DFT results

formula; space group; method; remark; c-axis Drude plasma frequency [eV]
Ga3ZnLa; I4mm; GGA-PBEsol; doubtful; 2.982